First-principles data

formula, space group, method, heat of formation [eV/atom]
ordered Cs₀.₅K₀.₅TaO₃, Fm3̄m, DFT (LDA), -2.91
ordered Cd₀.₅Hg₀.₅PbS₁.₅Se₀.₅, Pm, DFT-PBEsol, -0.38